DFT results

We ran r2SCAN on HfTiZnN (10-10) in P63mc and found that its WF is 3.59 eV. When Dy2Ru3Ga9 in Cmcm is calculated with r²SCAN, from the optical spectrum, the plasma frequency ω_p of the free electrons is 2.44 eV.